{"compound": "amorphous In-Ga oxide (In:Ga = 1:1)", "system": "Ga atom (bonded to 5 O; to 4 O without the defect; 3.80 Å from the defect) at interstitial H (charge -1; as a hydroxyl; nearest metals In at 2.4 Å, In at 2.5 Å, Ga at 2.8 Å, In at 2.9 Å and In at 3.0 Å)", "method": "LAK on r²SCAN geometries", "remark": "such values missed their lab check; a learned potential made the glass; it may ionize in a larger cell; metals trap two of the electrons, and in HSE06 such forms are almost never as stable as charge +1; includes a lasting rearrangement of the glass", "⁷¹Ga quadrupolar coupling constant C_Q [MHz]": 20.7}